DFT results

Formula, System, Method, Remark, "Lowest bound-state energy found, referenced to the separated reactants [eV]", Reaction energy from the deepest bound state found to the separated products [eV]
"amorphous-phase Al2O3, θ(F) = 7.2 nm⁻²", "ligand transfer F* + SiCl(CH3)3 → Cl* + SiF(CH3)3, which hands Cl to a top Al atom (originally bonded to 2 O and 2 F), 1.11 nm² cell", rev-vdW-DF2//r2SCAN+rVV10, "not checked against measurements; one patch of a glass that a learned potential made; the surface is metastable, as it has a lower form", -1.22, 1.11
ScF3(100) at its sixfold site, "ligand transfer F* + TiCl4 → Cl* + TiFCl3, which hands Cl to a top Sc atom (originally bonded to 6 F), 1.62 nm² cell", rev-vdW-DF2//r2SCAN+rVV10, not checked against measurements, -1.37, 1.30